DFT results

According to SCAN, tetragonal Hf2Ir2Co2InAl (P-4m2, no. 115) (remark: doubtful: it includes the strain energy of another functional's geometry) has a formation energy of -0.85 eV per atom.
According to PET-OMAD-S (machine-learned potential), tetragonal Ba2AgIn7 (P-4m2, no. 115) has a formation energy of -0.37 eV per atom.
At the SevenNet-l3i5 (machine-learned potential) level, rhombohedral MgHg3S2Se2 (R-3m, no. 166) shows a formation energy of -0.32 eV per atom.
According to vdW-DF2, tetragonal ZrNi5As (P4/mmm, no. 123) has a formation energy of -0.30 eV per atom.
At the SCAN level, orthorhombic Y2Sc2BiTe3 (Cmmm, no. 65) (remark: doubtful: it includes the strain energy of another functional's geometry) shows a formation energy of -1.23 eV per atom.
At the MACE-MPA-0 (machine-learned potential) level, orthorhombic SrMg2Zn6 (Immm, no. 71) shows a formation energy of -0.11 eV per atom.
According to MACE-MPA-0 (machine-learned potential), Pt5GeP (P4/mmm) has a formation energy of -0.33 eV per atom.
According to PET-OMat-S (machine-learned potential), NbPt8 (I4/mmm) has a formation energy of -0.39 eV per atom.